## YIr3B (Pm-3m)
r²SCAN results
formation energy: -0.69 eV/atom